compound; system; method; net spin on the atom (in its Voronoi cell) [electrons]
baddeleyite-type hafnium(IV) oxide; S_O-W_Hf associate, charge +1, spin 1/2, on the O site with 4 Hf at a mean 2.20 Å, about C1 symmetry, nucleus: Hf with 6 O at 2.00 to 2.36 Å and 1 S at 2.48 Å, 3.77 Å from the atom with the most spin; r²SCAN on HSE06 geometries; 0.011